{"formula": "rhombohedral C1 Hf5 N4", "sg": "R-3m", "case": "+1% uniaxial strain parallel to [0001]", "xc": "PBEsol", "length of lattice vector a [Å]": 3.188, "c-axis lattice parameter [Å]": 39.40, "theoretical density [g/cm^3]": 13.80, "average distance from each atom to its closest neighbor [Å]": 2.251, "minimum first-shell distance around C [Å]": 2.257, "maximum distance from C to its first-shell neighbors [Å]": 2.257}
{"formula": "orthorhombic Hf1 O8 Zr3", "sg": "Amm2", "xc": "PBEsol", "length of lattice vector a [Å]": 3.579, "b [Å]": 7.155, "c-axis lattice parameter [Å]": 10.33, "theoretical density [g/cm^3]": 7.285, "average distance from each atom to its closest neighbor [Å]": 2.071, "minimum first-shell distance around O [Å]": 2.061}
{"formula": "orthorhombic Hf1 O6 Pb2 Ti1", "sg": "Pmm2", "case": "-1.6% biaxial strain parallel to (001)", "xc": "PBE", "length of lattice vector a [Å]": 3.989, "b [Å]": 7.883, "c-axis lattice parameter [Å]": 4.460, "theoretical density [g/cm^3]": 8.723, "average distance from each atom to its closest neighbor [Å]": 2.041, "minimum first-shell distance around Pb [Å]": 2.498}
{"formula": "monoclinic Bi3 Mn1 O9 W1", "sg": "P21", "xc": "PBE+U", "length of lattice vector a [Å]": 5.574, "b [Å]": 5.619, "c-axis lattice parameter [Å]": 12.74, "conventional unit-cell parameter β [°]": 101.2}